First-principles data

Within r²SCAN, a (110)-oriented CdAg2SiTeS3 surface (#8) (outermost layer a half layer of Cd, subsurface S, from the bulk band edges) is found to have a VBM depth below vacuum of 5.5 eV.
Within r²SCAN+U, a (110)-oriented FeKCs2F6 double perovskite surface (outermost layer 2 F, subsurface Cs2KFeF2, from the bulk band edges) is found to have a VBM depth below vacuum of 7.2 eV.
The (310) surface of HfNbO4 (I41md) (ending in 2 O over HfNb, from the bulk band edges) was studied in r²SCAN, where its VBM depth below vacuum equals 4.2 eV.
a (102)-oriented ZnLa2BaS5 surface (#140) (outermost layer La, subsurface S, from the bulk band edges) was studied in r²SCAN, where its VBM depth below vacuum equals 5.1 eV.